DFT results

Compound & Space group & Case & Method & Remark & Result \\
\hline
gaseous Ir(MeCp)(C4H6)⁻ & - & doublet, rearranged, anion of: (butadiene)(methylcyclopentadienyl)iridium & ωB97X-D3(BJ) & the ion is at best metastable & zero-point energy 5.345 eV \\
perovskite SrTiO$_{3}$ with 3 Sr replaced by Ba in a supercell of 4 formula units & - & lowest arrangement found, (001) film at +3% biaxial strain, space group Pmm2 & HSE06 on r2SCAN+rVV10 geometries & not checked against measurements; for one orientation of the dopants & calculated band gap 3.91 eV \\
Ir & Fm-3m & isolated 4.04 nm thick (100) slab, 21 atomic layers thick, [011] transport direction, T = 300 K & RPBE on rescaled r2SCAN geometries & not checked against measurements; a lower magnetic state may have been missed & ballistic conductance per width 88.3 G₀/nm; ballistic conductance per cross-sectional area 1.68 ×10¹⁵ S/m²; ratio to the bulk's ballistic conductance per area 0.841; ratio to the bulk's conductivity (at the same constant relaxation time) 0.729 \\
a-In–Ga–Zn–O with cation ratio In:Ga:Zn = 2:1:1 & - & O atom (of a hydroxyl; neighbours In at 2.17 Å (which has 6 O), In at 2.25 Å (6 O), In at 2.29 Å (6 O); H at 0.967 Å; 0.97 Å from the defect) at interstitial H (charge +1; as a hydroxyl; nearest metals In at 2.7 Å, In at 2.7 Å, In at 2.8 Å, In at 3.2 Å and Ga at 3.4 Å) & r2SCAN ΔSCF & a learned potential made the glass; without the cell's charged background, about 0.2 eV higher per unit of positive charge & core-level O 1s binding-energy shift (relative to its element's mean in the defect-free film) 2.21 eV \\
first intermediate in the aqueous cleavage of the Si-Si bond of SiH2(OH)-Si(SiH3)(GeH3)2 (a cluster model of SiGe) by HF & - & 3 further explicit waters, etchant at 1 mol/L, associative path; at this point: adduct & B3LYP-D4/C-PCM & - & Si-Si distance (bond to the leaving group) 2.364 Å; Si-F distance (new bond) 1.813 Å; angle between the new bond and the bond to the leaving group 90 degrees \\
S substituting for Al at the metastable form of the coincidence interface of RuAl(110) with O-terminated α-quartz SiO2(0001) & - & solute replacing the most open Al atom, one per 1.26 nm², 10:6 surface-cell coincidence, 0° rotation, strain on SiO$_{2}$ 1.1% and -1% & r²SCAN & not checked against measurements; an idealized interface, with no sites tried inside the SiO2; the partner has distorted; the clean interface may be only metastable; may not be fully relaxed; the host has moments that may be an artifact; the interface was relaxed in a higher electronic state & segregation energy from a substitutional site in bulk RuAl (negative if bound) -0.58 eV \\
IrCl(CO)$_{3}$(a) + SiH$_{3}$(a) → Ir(CO)$_{3}$(a) + SiH$_{3}$Cl(a) step at the silicon-terminated (011) plane of IrSi (indexed with b < a < c) & - & - & harmonic transition-state theory on rev-vdW-DF2 & this method missed its lab check on barriers; only an estimate, as no saddle converged; further bonds break past the saddle & log10 of the forward rate constant in s⁻¹ (200 °C, per site at unit coverages) 2.4; log10 of the forward rate constant in s⁻¹ (300 °C, per site at unit coverages) 4.2; log10 of the forward rate constant in s⁻¹ (400 °C, per site at unit coverages) 5.4; log10 of the backward rate constant in s⁻¹ (300 °C, per site at unit coverages) 10.4 \\
the reaction cyclo[C(O)CH2CHCHCHCHCHCH]* → cyclo[C(O)CHCHCHCHCHCHCH]* + H* on Cu(111) & - & - & optB88-vdW//rev-vdW-DF2 & not checked against measurements & reaction energy (each species adsorbed separately) 0.24 eV \\